## C8H8BrNO2 (space group P2_1, No. 4), shear strain of +6.75% between the [100] and [010] directions
rVV10 results
remark: doubtful: the cell isn't fully relaxed
mh* (harmonic average over directions): 8.352 m0
strain energy Es: 0.858 meV per atom
shearing stress (τ): 0.405 GPa

## CBr4 phase II, P = 8 GPa
rev-vdW-DF2 results
mh* (harmonic average over directions): 0.901 m0